{"compound": "the aqueous cleavage of the Ge-Cl bond of Ge(OH)3-Cl by water", "system": "3 further explicit waters, in pure water, associative path", "method": "ωB97M-V/C-PCM//B3LYP-D4", "remark": "this method missed its lab check; the change with temperature is unreliable", "log10 of the reaction rate per bond in 1/s from the Eyring equation for pure water at 80 °C": 7.3, "log10 of the reaction rate per bond in 1/s from the Eyring equation for pure water at 160 °C": 6.5}
{"compound": "free-standing (0001) film of 9 cation layers cut from layered hexagonal (P63/mmc) AlN", "system": "indexed on a 3.3 × 3.3 × 4.1 Å cell, bare", "method": "one-shot HSE06 on r²SCAN+rVV10 orbitals and geometries", "remark": "not checked against measurements; the k-mesh can miss a band edge", "electron affinity E_vac − E_C (bulk E_C, avg. of both faces) [eV]": 0.86}
{"compound": "wurtzite AlN with Sc on 29.2% of the cation sites", "system": "stress-free, one quasi-random Al34Sc14N48 cell", "method": "r²SCAN+rVV10", "Al effective coordination number": 4.0, "average first-shell bond length of Al [angstrom]": 1.904, "Sc effective coordination number": 4.0, "average first-shell bond length of Sc [angstrom]": 2.074, "N effective coordination number": 3.8, "average first-shell bond length of N [angstrom]": 1.937}
{"compound": "gaseous Ga(allyl)3", "system": "name: tris(allyl)gallium", "method": "binary-encounter-Bethe (BEB) theory on Hartree-Fock orbitals with an ωB97M-V threshold", "remark": "not checked against measurements", "total electron ionization cross section at 10 eV [Å²]": 0.675, "total electron ionization cross section at 12 eV [Å²]": 1.81, "total electron ionization cross section at 15 eV [Å²]": 4.18, "total electron ionization cross section at 20 eV [Å²]": 9.40, "total electron ionization cross section at 30 eV [Å²]": 17.3, "total electron ionization cross section at 50 eV [Å²]": 23.8}